First-principles data

harmonic transition-state theory on rev-vdW-DF2 predicts that *CH3CHCH2 + *O → *CH2CHCH2 + *OH on Cu(111) (remark: this method missed its lab check on barriers; a lower minimum lies just before the saddle) has a log10 of the forward rate constant in s⁻¹ at 200 °C, per site at unit coverages of 9.1, a log10 of the forward rate constant in s⁻¹ at 300 °C, per site at unit coverages of 9.7 and a log10 of the forward rate constant in s⁻¹ at 400 °C, per site at unit coverages of 10.1.

r2SCAN+rVV10 predicts that the etch step *Ga + *OH + HBr(g) → *Ga-Br + H2O(g) (HBr turning OH into H2O) on GaN(10-10) with all top-layer Ga and N atoms singly terminated by OH and H, respectively (0.99 nm² surface cell) (remark: the saddle covers only a later part of the step) has a transition-state shift in the cell's outward dipole moment, referenced to the surface before the step of -0.03 e Å.

ωB97M-V/SMD//B3LYP-D4 gives the aqueous cleavage of the Ge-Si bond of Ge(SiH3)2(OH)-SiH3 (a cluster model of SiGe) by HF (3 further explicit waters, etchant at 1 mol/L, direct path with no adduct) (remark: this method missed its lab check; ωB97M-V's barriers for Ge and SiGe are far above those from measured etch rates) a Gibbs free energy of activation ΔG‡ at 25 °C for the greatest climb from the reactants or any previously reached minimum of 157.8 kJ mol⁻¹, a log10 of the Eyring rate constant per bond (s⁻¹) at 25 °C and 1 M etchant of -14.8 and an Eyring log(k2/M⁻¹ s⁻¹) per bond at 25 °C and infinite dilution of -14.8.

r2SCAN predicts that a Zn atom (bonded to 4 O at 1.92 to 2.17 Å) in amorphous In-Ga-Zn oxide (In:Ga:Zn = 1:3:6) (defect-free, quenched sample 3) (remark: such values missed their lab check; a learned potential made the glass) has a zinc-67 quadrupolar coupling C_Q of 29.7 MHz and an electric-field-gradient (EFG) asymmetry η of 0.41.